Compound; Space group; Case; Method; Volume [Å³/atom]
Cs2SnBr3I3; Fmm2; -2.4% equibiaxial strain in (100); PET-MAD-S 1.6+D3(BJ) (machine-learned potential); 38.4
Zr2WVN4; Cm; -; PET-OMAD-S (machine-learned potential); 10.7
SnGeSi6; P-42m; -; r2SCAN meta-GGA; 22.0
γ-TiAl; P4/mmm; -2% uniaxial strain along [100]; revTPSS; 15.7